First-principles data

GGA-PBEsol predicts that lead tin zinc selenide (PbSnZn2Se4) in No. 160 has a density of 7.117 g/cm³, a mean distance to the nearest neighbour of 2.781 Å, a lattice constant a of 3.967 Å, a lattice constant c of 39.68 Å and a mean distance from the Se site to its 6 nearest neighbours of 2.831 Å. r²SCAN predicts that the Ag-Cu-Pt-Sn compound AgCu4PtSn2 in No. 25 has a density of 10.82 g/cm³, a mean distance to the nearest neighbour of 2.696 Å, a lattice constant a of 4.429 Å, a lattice constant b of 5.668 Å, a lattice constant c of 4.858 Å and a mean distance from the Pt site to its 12 nearest neighbours of 2.776 Å. r²SCAN gives the Zr-Ti-Pb compound Zr3Ti3Pb2 in No. 187 a density of 8.299 g/cm³, a mean distance to the nearest neighbour of 3.063 Å, a lattice constant a of 6.184 Å, a lattice constant c of 5.024 Å and a mean distance from the Pb site to its 12 nearest neighbours of 3.094 Å. GGA-PBEsol gives V2Fe in P-3m1 a density of 7.444 g/cm³, a mean distance to the nearest neighbour of 2.457 Å, a lattice constant a of 3.993 Å, a lattice constant c of 2.548 Å and a mean distance from the Fe site to its 14 nearest neighbours of 2.644 Å. GGA-PBEsol predicts that cubic Laves phase ScCo2 has a density of 6.956 g/cm³, a mean distance to the nearest neighbour of 2.533 Å, a lattice constant a of 6.775 Å and a mean distance from the Co site to its 6 nearest neighbours of 2.395 Å. Measurements on it find a = 6.928 Å (MgCu2 type). r2SCAN+rVV10 predicts that PtWS4 in C2/m has a density of 7.337 g/cm³, a mean distance to the nearest neighbour of 2.405 Å, a lattice constant a of 12.38 Å, a lattice constant b of 3.406 Å, a lattice constant c of 6.197 Å and a β of the conventional cell of 118.5 °. r2SCAN+D3(BJ) predicts that C6Al2Cl10N2Se4 in No. 2 has a density of 2.458 g/cm³, a mean distance to the nearest neighbour of 1.787 Å, a lattice constant a of 7.056 Å, a lattice constant b of 7.292 Å, a lattice constant c of 11.79 Å and a mean distance from the Se site to its first shell of neighbours of 1.796 Å. r²SCAN gives Pb2SnTiO6 in P4mm a density of 8.465 g/cm³, a mean distance to the nearest neighbour of 2.057 Å, a lattice constant a of 5.643 Å, a lattice constant c of 4.171 Å and a shortest distance from Pb to another atom of 2.550 Å. HSE06+D3 predicts that C5H4N2O3Se2 in No. 2 has a density of 2.558 g/cm³, a mean distance to the nearest neighbour of 1.248 Å, a lattice constant a of 5.976 Å, a lattice constant b of 7.545 Å, a lattice constant c of 9.450 Å and a mean distance from the Se site to its 2 nearest neighbours of 1.891 Å. HSE gives barium titanium oxide (Ba6TiO8) in No. 225 a density of 5.544 g/cm³, a mean distance to the nearest neighbour of 2.372 Å, a lattice constant a of 10.62 Å and a mean distance from the Ti site to its 6 nearest neighbours of 2.048 Å. GGA-PBEsol gives yttrium sulfide (Y2S3) in No. 11 a density of 3.810 g/cm³, a mean distance to the nearest neighbour of 2.698 Å, a lattice constant a of 7.345 Å, a lattice constant b of 3.990 Å, a lattice constant c of 8.183 Å and a β of the conventional cell of 95.16 °. In the lab, Y2S3 (δ, P21/m) shows a density of 3.87 g/cm³. GGA-PBEsol gives Co2NiGe3 in P4/mmm a density of 8.998 g/cm³, a mean distance to the nearest neighbour of 2.502 Å, a lattice constant a of 2.881 Å, a lattice constant c of 8.771 Å and a mean distance from the Ge site to its 8 nearest neighbours of 2.507 Å. r²SCAN predicts that cesium hafnium bromide (CsHfBr3) in No. 194 has a density of 5.583 g/cm³, a mean distance to the nearest neighbour of 2.952 Å, a lattice constant a of 8.137 Å, a lattice constant c of 5.717 Å and a mean distance from the Br site to its 2 nearest neighbours of 2.769 Å. r²SCAN predicts that ZrTa5C3Ge3 in No. 156 has a density of 9.973 g/cm³, a mean distance to the nearest neighbour of 2.244 Å, a lattice constant a of 3.226 Å, a lattice constant c of 23.09 Å and a mean distance from the Zr site to its 10 nearest neighbours of 3.080 Å. r²SCAN predicts that La6In3PSe2 in No. 12 has a density of 5.983 g/cm³, a mean distance to the nearest neighbour of 3.019 Å, a lattice constant a of 20.49 Å, a lattice constant b of 4.356 Å, a lattice constant c of 9.147 Å and a β of the conventional cell of 111.7 °. GGA-PBEsol gives Sr8Sn3GeP8 in P1 a density of 4.302 g/cm³, a mean distance to the nearest neighbour of 2.677 Å, a lattice constant a of 7.240 Å, a lattice constant b of 8.393 Å, a lattice constant c of 9.057 Å and a mean distance from the Sr site to its first shell of neighbours of 3.239 Å. r²SCAN predicts that Y4Pt4Ga in C2/m has a density of 10.29 g/cm³, a mean distance to the nearest neighbour of 2.754 Å, a lattice constant a of 10.44 Å, a lattice constant b of 3.951 Å, a lattice constant c of 10.04 Å and a β of the conventional cell of 109.9 °. HSE gives Li2TeF6 in No. 163 a density of 3.892 g/cm³, a mean distance to the nearest neighbour of 2.055 Å, a lattice constant a of 5.277 Å and a lattice constant c of 9.038 Å. r²SCAN gives the Mn-Nb-Ga compound Mn4NbGa3 in No. 139 a density of 7.411 g/cm³, a mean distance to the nearest neighbour of 2.631 Å, a lattice constant a of 4.357 Å, a lattice constant c of 12.32 Å and a mean distance from the Mn site to its 14 nearest neighbours of 2.845 Å. r²SCAN gives Mg2ZrCu4Ge in P4/mmm a density of 6.338 g/cm³, a mean distance to the nearest neighbour of 2.697 Å, a lattice constant a of 4.203 Å, a lattice constant c of 6.920 Å and a mean distance from the Cu site to its 14 nearest neighbours of 2.899 Å. GGA-PBEsol predicts that GaAl2As3 in P3m1 has a density of 4.218 g/cm³, a mean distance to the nearest neighbour of 2.457 Å, a lattice constant a of 4.014 Å, a lattice constant c of 9.829 Å and a mean distance from the As site to its 4 nearest neighbours of 2.458 Å. r2SCAN+D3(BJ) gives lithium cobalt chloride (LiCoCl3) in No. 36 a density of 2.721 g/cm³, a mean distance to the nearest neighbour of 2.282 Å, a lattice constant a of 3.649 Å, a lattice constant b of 19.05 Å, a lattice constant c of 6.048 Å and a mean distance from the Li site to its 5 nearest neighbours of 2.499 Å. HSE gives cadmium molybdenum tungsten oxide (Cd2MoWO8) in No. 82 a density of 6.909 g/cm³, a mean distance to the nearest neighbour of 1.885 Å, a lattice constant a of 5.204 Å, a lattice constant c of 11.23 Å and a mean distance from the Cd site to its 8 nearest neighbours of 2.430 Å. r2SCAN+rVV10 predicts that W4S2Te3Se3 in No. 6 has a density of 9.026 g/cm³, a mean distance to the nearest neighbour of 2.520 Å, a lattice constant a of 5.801 Å, a lattice constant b of 3.352 Å, a lattice constant c of 13.43 Å and a β of the conventional cell of 90.58 °.